Calculated properties

crystal & case & functional & remark & shortest interatomic distance from the H atom to a bonded neighbor, Mo [Å] & net atomic charge of H from Bader analysis [e] \\
\hline
interstitial H in a stack of amorphous Al$_{2}$O$_{3}$ sandwiched between Mo(110) electrodes, with an excess of 6.2 O per nm² & located in the electrode at a distance of 3.3 Å from interface #1, areal concentration 8.9×10¹³ cm⁻² & r2SCAN meta-GGA & one site in one model & 1.86 & -0.55 \\